Within transition-state theory on r2SCAN+rVV10 (no better than guessing on published processes), the initial uptake of tetrakis(ethylmethylamido)hafnium with no inhibitor on Si(100)-(2×1), with one H on each dimer atom versus amorphous SiO2 with 4.1 OH per nm² (precursor at 10 Pa) (remark: this method missed its lab check on sticking probabilities; first steps on ideal surfaces, not a film's selectivity; one patch of a glass that a learned potential made; the slab has a lower form; this approach missed its lab check on selectivity; uptake on SiO2 may be too high) is found to have a log10(uptake rate on H-terminated Si / uptake rate on SiO₂) at 150 °C of -6.4, a log10(uptake rate on H-terminated Si / uptake rate on SiO₂) at 250 °C of -6.8 and a log10(uptake rate on H-terminated Si / uptake rate on SiO₂) at 350 °C of -7.1.